{"formula": "one In atom on free-standing pristine monolayer 1H-MoS2, at 4% biaxial tension", "xc": "RPBE on r²SCAN+rVV10 geometries", "remark": "not checked against measurements", "E_b for penetration through the sheet, from the landing site [eV]": 4.90}
{"formula": "one Br atom on free-standing graphene with a divacancy rebuilt as three pentagons and three heptagons", "xc": "RPBE-D3(0) on r²SCAN+rVV10 geometries", "remark": "r2SCAN+rVV10 missed the one such barrier measured; bonds of the sheet break open; the atom probably desorbs more easily than it passes; partly strain, at r2SCAN+rVV10's lattice constant", "ΔE‡ for passage through the sheet (from the landing site) [eV]": 8.70}
{"formula": "one Se atom on free-standing h-BN monolayer with a four-atom pore (one N plus its three neighbours removed) lined by 6 substitutional O", "xc": "HSE06-D3(BJ) on r²SCAN+rVV10 geometries", "remark": "r2SCAN+rVV10 missed the one such barrier measured; the atom probably desorbs more easily than it passes; partly strain, at r2SCAN+rVV10's lattice constant", "ΔE‡ for passage through the sheet (from the landing site) [eV]": 1.41}